At the PBE level, Li3AgMg2C4O12 (space group P1, #1) (remark: doubtful: it includes the strain energy of another functional's geometry) shows an excess enthalpy over a mechanical mixture of R-3 Ag2MgC2O6 and R-3 Li2MgC2O6 of 17.99 meV atom⁻¹.

According to PBE, LiAgMgC2O6 (space group P1) (remark: doubtful: it includes the strain energy of another functional's geometry) has an excess enthalpy over a mechanical mixture of R-3 Ag2MgC2O6 and R-3 Li2MgC2O6 of 21.39 meV atom⁻¹.